First-principles data

Within MACE-MPA-0 (machine-learned potential), AlSbO3 (space group R3m) is found to have a V/N of 12.1 Å3/atom.
Within rev-vdW-DF2, Cu3P (space group No. 221) is found to have a minimum optical phonon frequency ω_min at the Γ point (imaginary modes negative) of -60.46 cm^-1.
KMg2Cd2Sb3 (space group No. 166) was studied in HISS, where its computed minimum direct band gap equals 1.115 eV and its hole conductivity effective mass (directional harmonic mean) equals 0.158 m_e.
Within HSE06, CdZnSn (space group No. 186) (remark: doubtful: it includes the strain energy of another functional's geometry) is found to have an enthalpy of formation of 0.12 eV/atom.